Simulation summary

CuY(110) (space group Pm-3m, No. 221), 12.1 Å thick | PET-MAD-S 1.6 (machine-learned potential) | E_surf 1.05 J/m^2
AlIn2P2Sb(010) (space group Imm2, No. 44), 10.6 Å thick | PBEsol | E_surf 0.66 J/m^2
NiZnSn2 (space group P-3m1), (10-10) surface, 10.8 Å film | PET-OMat-S (machine-learned potential) | E_surf 0.73 J/m^2
RhPt (space group P4/mmm), (110) surface, 9.6 Å film | PBEsol | E_surf 2.49 J/m^2